Computed values

The complex formed by W substituting for Hf and a Hf vacancy (W_Hf–V_Hf) in monoclinic HfO2 (net spin moment: 0 μB for charge 0, 1 μB for charge -1) was studied in HSE (remark: one charge is never the lowest (negative U)), where its transition level above valence band (0/-1) equals 1.52 eV and its transition level below conduction band (0/-1) equals 4.20 eV. The recoil ejection of AlF from the surface of rearranged form of amorphous Al2O3 with OH, then modified (added HF: 3.6 per nm²) (kick along the outward normal to the group AlF as a whole with ligands that it shared with its neighbours, which has 5 Al-O and 1 F-Al bonds to the surface and whose Al lies 3.63 Å below the highest atom, 1.11 nm² cell at 0 K, one trajectory after a recoil of 24.94 eV, the departing fragment being the kicked atoms with any ligands that hung on them, less any that have broken away) was studied in r2SCAN molecular dynamics (remark: a learned potential made the glass), where its force pulling the departing fragment back (at 52.89 fs) equals 4.89 eV/Å, its force pulling the departing fragment back (at 68.97 fs) equals 2.15 eV/Å, its force pulling the departing fragment back (at 90.73 fs) equals 1.54 eV/Å and its force pulling the departing fragment back (at 127.37 fs) equals -0.59 eV/Å. Within r2SCAN-D4/SMD//B3LYP-D4, the aqueous cleavage of the Ti-N bond of Ti(OH)3-NH2 (a cluster model of the oxidised surface of a nitride of Ti) by HF with H3O⁺ (3 further explicit waters, etchant at 1 mol/L, its parts already together, an alternative to the lowest path found, a path on which the metal first binds the new group) (remark: this method missed its lab check; the metal has fewer neighbors than in many solids, so may react far more easily than its film; the metal may hold too few waters; ωB97M-V's barriers on metals are below measured ones) is found to have a Gibbs energy barrier at 25 °C (largest rise from the reactants or any minimum reached first) of 39.9 kJ/mol. I adatom on Rh(111) already carrying 3.0 PF3 species/nm² (in-plane cell area 1.01 nm²) was studied in rev-vdW-DF2 (remark: this method missed its lab check on clean surfaces), where its adsorption energy (negative if bound) equals -3.38 eV and its change in adsorption energy from the clean surface (positive if weaker) equals 0.02 eV. An N atom (bonded to 2 C and Zr) of intact adsorbed ZrCp(NMe2)3 on clean Si(100)-p(2×2) with buckled dimers (surface concentration Γ = 0.85 nm⁻²) was studied in HSE06 ΔSCF on r2SCAN+rVV10 geometries (remark: not checked against measurements; partly dissociated, with a bond stretched by over 18%), where its core-level N 1s binding-energy shift (relative to N bonded to 2 C and Zr in gaseous ZrCp(NMe2)3, a mean over 3 such atoms) equals 0.38 eV. An O atom (neighbours In at 2.21 Å (which has 4 O), Zn at 2.22 Å (5 O), In at 2.33 Å (6 O), In at 2.33 Å (5 O); 2.26 Å from the defect) at an O vacancy with one H 3.1 Å away (charge 0; as H on metal; the missing O was bonded to 3 In and 1 Zn; the metals nearest to the vacant site are In at 1.8 Å, In at 2.2 Å, In at 2.2 Å, In at 3.4 Å and In at 3.5 Å) in non-crystalline In-Zn oxide of metal composition In:Zn = 2:1 was studied in HSE06 on r2SCAN geometries (remark: not checked against measurements; a learned potential made the glass; the structure isn't a minimum in HSE06; this form is never the stable one in HSE06), where its isotropic ¹⁷O hyperfine coupling equals -55.3 MHz, its principal ¹⁷O hyperfine value (smallest in size) equals -41.5 MHz, its principal ¹⁷O hyperfine value (middle in size) equals -42.3 MHz and its principal ¹⁷O hyperfine value (largest in size) equals -82.1 MHz. The complex formed by Ag substituting for Zn and Al substituting for Zn (Ag_Zn–Al_Zn) in wurtzite ZnO (P6_3mc, No. 186) (charge +1, spin 1/2, about C1 symmetry, nucleus: Al with 4 O at 1.75 to 1.79 Å, part of the defect, 3.46 Å from the atom with the most spin) was studied in r2SCAN on HSE06 geometries, where its quadrupole coupling eQVzz/h of ²⁷Al equals -3.10 MHz and its net spin on the atom (in its Voronoi cell) equals 0.000 electrons. Si in solid solution in ZrB2 (P6/mmm, No. 191) (rich limits from the elemental reference phases or the onset of spontaneous vacancy formation, neglecting secondary compound phases) was studied in r²SCAN (remark: this method missed its lab check; may not be converged with the cell's size; this route is in doubt), where its equilibrium activation energy of diffusion by Zr vacancies, from its most stable site (Zr-rich) equals 14.30 eV and its equilibrium activation energy of diffusion by Zr vacancies, from its most stable site (B-rich) equals 6.30 eV.